Computed values

When L12 Rh3Ta (Pm-3m, cubic) (monocrystalline, zero surface specularity, mean over crystallographic orientations) is calculated with r2SCAN+SOC + a Boltzmann size-effect model (remark: not checked against measurements; its bulk resistivity comes from a calculation that missed its lab check), the film resistivity ρ at t = 5 nm, T = 295 K is 18.3 μΩ-cm, the film resistivity ρ at t = 10 nm, T = 295 K is 13.7 μΩ-cm, the film resistivity ρ at t = 20 nm, T = 295 K is 11.2 μΩ-cm and the film resistivity ρ at t = 50 nm, T = 295 K is 9.56 μΩ-cm.
When a W substitutional (WSi) in diamond cubic elemental silicon (charge-neutral, N↑ − N↓ = 2) is calculated with HSE06 (partly with r2SCAN force constants) + T-matrix (remark: not checked against measurements; leaves out scattering by the defect's spin or reorientation; from a small supercell, whose images affect the defect strongly), the resonant frequency of phonon–defect scattering is 2.1 THz.
We ran r2SCAN+rVV10 on a vacuum-separated HfO2 (101) slab containing 6 cation planes and constructed from the tetragonal structure (space group P42/nmc) (indexed using lattice parameters 3.6, 3.6 and 5.2 Å, nothing adsorbed, 2 Lu-for-Hf substitution(s) with 1 O vacancy per 45 Å² cell, dopants at the film center) (remark: not checked against measurements; includes the doped film's leaving its phase) and found that its site-averaged lutetium effective coordination number is 6.75, its average Lu bond length is 2.219 Å, its average Bader charge on the lutetium atoms is 2.13 e, its minimum Lu–Lu separation is 4.99 Å, its d_min(Lu–V_O) is 2.21 Å and its average bond vector change in regions remote from the dopants is 0.53 Å.
When Si-Si oxidation in the Si(OH)3-SiH3 silicon cluster model by Cl2(aq) (3 additional explicit water molecules, 1 M etchant, single-step oxidation) is calculated with ωB97M-V/C-PCM//B3LYP-D4 (remark: this method missed its lab check), the Gibbs energy change ΔG for forming the prereaction complex from the separated reactants at 25 °C is 16.6 kJ/mol, the Gibbs energy of the transition state relative to the separated reactants (2 Si-Cl bonds form, Si-Si breaks and Cl-Cl breaks, 25 °C) is 85.1 kJ/mol and the relative Gibbs energy of the post-reaction complex (25 °C, separated reactants as zero) is -409.5 kJ/mol.